Calculated properties

According to r2SCAN+rVV10, BaPt2SnBi [P21/m, no. 11] has an average Bader volume per Ba atom of 25.7 Å^3, an average Bader volume per Pt atom of 26.1 Å^3, an average Bader volume per Sn atom of 21.4 Å^3 and an average Bader volume per Bi atom of 25.2 Å^3.
At the r²SCAN level, Zr6CN5 [C2/m, no. 12] shows an average Bader volume per Zr atom of 11.5 Å^3, an average Bader volume per C atom of 13.8 Å^3 and an average Bader volume per N atom of 12.8 Å^3.
At the r²SCAN level, Mg8Pt2Si [Immm, no. 71] shows an average Bader volume per Mg atom of 6.8 Å^3, an average Bader volume per Pt atom of 51.3 Å^3 and an average Bader volume per Si atom of 45.7 Å^3.
At the r²SCAN level, Ir6Al2B [Fm-3m, no. 225] shows an average Bader volume per Ir atom of 17.9 Å^3, an average Bader volume per Al atom of 5.1 Å^3 and an average Bader volume per B atom of 4.5 Å^3.
According to r²SCAN, Sc4Pd2Cu3 [C2/m, no. 12] has an average Bader volume per Sc atom of 11.3 Å^3, an average Bader volume per Pd atom of 24.8 Å^3 and an average Bader volume per Cu atom of 18.8 Å^3.
At the r²SCAN level, Li5SbO4 [P21/m, no. 11] shows an average Bader volume per Li atom of 3.2 Å^3, an average Bader volume per Sb atom of 21.4 Å^3 and an average Bader volume per O atom of 18.5 Å^3.
According to r²SCAN, Mg3CrRh4 [P4/mmm, no. 123] has an average Bader volume per Mg atom of 5.0 Å^3, an average Bader volume per Cr atom of 10.7 Å^3 and an average Bader volume per Rh atom of 22.3 Å^3.
According to r2SCAN+rVV10, K2SrCdSb2 [Pmc21, no. 26] has an average Bader volume per K atom of 23.5 Å^3, an average Bader volume per Sr atom of 21.5 Å^3, an average Bader volume per Cd atom of 26.9 Å^3 and an average Bader volume per Sb atom of 51.7 Å^3.
At the r2SCAN+U+rVV10 level, Fr2VCl6 [I4/mmm, no. 139] shows an average Bader volume per Fr atom of 38.9 Å^3, an average Bader volume per V atom of 8.3 Å^3 and an average Bader volume per Cl atom of 30.4 Å^3.
At the r²SCAN level, Sr2RhAl3 [P63/mmc] shows an average Bader volume per Sr atom of 19.0 Å^3, an average Bader volume per Rh atom of 31.8 Å^3 and an average Bader volume per Al atom of 20.8 Å^3.
At the r²SCAN level, W2Rh5Pt5 [C2/m, no. 12] shows an average Bader volume per W atom of 12.5 Å^3, an average Bader volume per Rh atom of 14.1 Å^3 and an average Bader volume per Pt atom of 16.0 Å^3.
According to r2SCAN+rVV10, ordered Cs0.6Rb0.4Br [C2/m, no. 12] has an average Bader volume per Cs atom of 40.6 Å^3, an average Bader volume per Rb atom of 30.4 Å^3 and an average Bader volume per Br atom of 48.7 Å^3.
According to r2SCAN+rVV10, ScSnTe3 [P21/m, no. 11] has an average Bader volume per Sc atom of 12.0 Å^3, an average Bader volume per Sn atom of 23.1 Å^3 and an average Bader volume per Te atom of 40.8 Å^3.
According to r2SCAN+rVV10, C17H14O7 [P-1, no. 2] has an average Bader volume per C atom of 9.0 Å^3, an average Bader volume per H atom of 5.5 Å^3 and an average Bader volume per O atom of 15.2 Å^3.
At the r²SCAN level, K2TlScF6 [R-3] shows an average Bader volume per K atom of 20.8 Å^3, an average Bader volume per Tl atom of 30.6 Å^3, an average Bader volume per Sc atom of 8.1 Å^3 and an average Bader volume per F atom of 17.3 Å^3.
At the r2SCAN+rVV10 level, NbRhTe4 [Pmn21] shows an average Bader volume per Rh atom of 17.1 Å^3, an average Bader volume per Nb atom of 14.9 Å^3 and an average Bader volume per Te atom of 31.6 Å^3.
At the r²SCAN level, Au5In4 [C2/m, no. 12] shows an average Bader volume per Au atom of 22.5 Å^3 and an average Bader volume per In atom of 18.1 Å^3.
According to r²SCAN, CaNiGa [Pnma, no. 62] has an average Bader volume per Ca atom of 13.6 Å^3, an average Bader volume per Ni atom of 19.5 Å^3 and an average Bader volume per Ga atom of 21.5 Å^3.
At the r²SCAN level, ZrZnSi [Pnma, no. 62] shows an average Bader volume per Zr atom of 14.9 Å^3, an average Bader volume per Zn atom of 14.6 Å^3 and an average Bader volume per Si atom of 19.4 Å^3.
According to r²SCAN, CrHfN2 [I41/amd, no. 141] has an average Bader volume per Cr atom of 8.7 Å^3, an average Bader volume per Hf atom of 10.3 Å^3 and an average Bader volume per N atom of 11.6 Å^3.
According to r2SCAN+rVV10, zinc-blende manganese monotelluride has an average Bader volume per Mn atom of 17.1 Å^3 and an average Bader volume per Te atom of 44.6 Å^3.
According to r²SCAN, LaRuIrP2 [I-4m2, no. 119] has an average Bader volume per La atom of 21.9 Å^3, an average Bader volume per Ru atom of 15.8 Å^3, an average Bader volume per Ir atom of 18.5 Å^3 and an average Bader volume per P atom of 17.0 Å^3.
According to r²SCAN, SrZn2(AsO4)2 [P21/c] has an average Bader volume per Sr atom of 18.0 Å^3, an average Bader volume per Zn atom of 11.0 Å^3, an average Bader volume per As atom of 7.9 Å^3 and an average Bader volume per O atom of 17.0 Å^3.
According to r²SCAN, La2Y4Sn3O2 [I4/mmm, no. 139] has an average Bader volume per La atom of 26.3 Å^3, an average Bader volume per Y atom of 16.5 Å^3, an average Bader volume per Sn atom of 44.8 Å^3 and an average Bader volume per O atom of 15.2 Å^3.